Calculated properties

formula; case; method; remark; log10 of the net rate per site in s⁻¹, ignoring competing reactions (150 °C); log10 of the net rate per site in s⁻¹, ignoring competing reactions (250 °C); log10 of the net rate per site in s⁻¹, ignoring competing reactions (350 °C); log10 of the net rate per site in s⁻¹, ignoring competing reactions (450 °C)
model SiOCH: methylated a-SiO2, 2.8 Si-CH3 nm⁻², 1.4 OH nm⁻²; reaction O-H* + Ru(C6H6)(chd) → O-Ru(chd)(C6H6·H)* (Ru(C6H6)(chd) = (benzene)(1,3-cyclohexadiene)ruthenium), supercell area 1.45 nm², p_gas = 10 Pa; transition-state theory on ωB97M-V//r²SCAN+rVV10; "r2SCAN+rVV10 missed its lab check on sticking probabilities; a higher saddle may lie on the way; a lower path may exist; one patch of a glass that a learned potential made; the product can fall back, so it assumes a further step that takes 1 s; the slab may have a lower form; with estimated vibrations"; -17.2; -16.9; -16.7; -16.5